DFT results

When Au2SnIn [Fm-3m] is calculated with DFT (PBEsol), the volume is 20.8 Å³ per atom.